RuBaO4 (space group P2_1/c)
functional: r²SCAN
bulk modulus K: 49 GPa

AlLaSrSiO6 (space group F-43m)
functional: r²SCAN
bulk modulus K: 217 GPa

V2Ba3O8 (space group R-3m)
functional: r2SCAN+U
bulk modulus K: 79 GPa

Al2SeO6 (space group P-31m)
functional: r²SCAN
bulk modulus K: 251 GPa

Ga2Mg2TeSeBr4 (space group R3m)
functional: r2SCAN+rVV10
bulk modulus K: 24 GPa

MnPbGeO5 (space group Pbam)
functional: r2SCAN+U
bulk modulus K: 156 GPa

Si2O3Se (space group Ima2)
functional: r2SCAN+rVV10
bulk modulus K: 28 GPa

Ti3MnBiGd3O14 (space group R-3m)
functional: r²SCAN
bulk modulus K: 201 GPa